Computed values

| Compound | Symmetry | System | Theory | Remark | net magnetization [μ_B/atom] | measured |
|---|---|---|---|---|---|---|
| SrFeCO2 | P4/mmm | -2.4% biaxial strain in the (100) plane | PBEsol | - | 0.32 | - |
| Mn2PtNi5 | P4/mmm | - | AM05 | - | 1.15 | - |
| WVSe2Te2 | P3m1 | - | r2SCAN | - | 0.16 | - |
| Mo2FeCo3Ga2 | Pn-3m | - | PBE | - | 0.60 | - |
| Fe2CoPd2Ni3 | C2/m | - | rev-vdW-DF2 | - | 1.24 | - |
| HfMo2ReS8 | P3m1 | under uniaxial strain of -4.5% in the [0001] direction, other dimensions fixed | LDA | - | 0.01 | - |
| CuVSiO4 | Cmcm | - | r2SCAN | - | 0.00 | - |
| MnVP2Br2 | Pm | - | PBEsol | - | 0.37 | - |
| Ni | Fm-3m | - | LDA | - | 0.61 | saturation moment per atom 0.6 μB (bulk) |
| B20 MnSi | P213 | under uniaxial strain of +1.6% in the [111] direction, other dimensions fixed | PBE | - | 0.46 | unstrained MnSi (P213): saturation moment per atom 0.2 μB (magnetization measurement) |
| FeCuIr4Se8 | F-43m | +0.5% strain applied along the [001] axis | PBE | not the ground state | 0.29 | - |
| pyrite CoS2 | - | under 3 GPa | PBEsol | - | 0.14 | CoS2 (pyrite, Pa-3) at ambient pressure: saturation moment per atom 0.28 μB |